With r2SCAN, we obtain for an O atom (bonded to 4 In; 3.25 Å from the defect) at interstitial H (charge -1; as a hydroxyl; nearest metals Zn at 2.6 Å, In at 2.7 Å, In at 2.7 Å, In at 2.7 Å and In at 2.9 Å) in amorphous InGaZnO₄ generated with a cooling rate of 270 K/ps (remark: not checked against measurements; a learned potential made the glass; it may ionize in a larger cell; metals trap two of the electrons, and in HSE06 such forms are almost never as stable as charge +1; without the cell's charged background, about 0.2 eV higher per unit of positive charge; with the core hole its sign may differ) an initial-state oxygen 1s core-electron binding energy minus its mean value in the film without defects of -0.34 eV and an O 1s binding energy shift in the initial-state approximation, relative to the same atom without the defect of 0.24 eV.